Simulation summary

rhombohedral Ge₃Bi₂Se₃Te₃ in R3m, no. 160 / rev-vdW-DF2 / formation energy: -0.2 eV/atom
monoclinic TaI₃Br in C2/m, no. 12 / rVV10 / formation energy: -0.9 eV/atom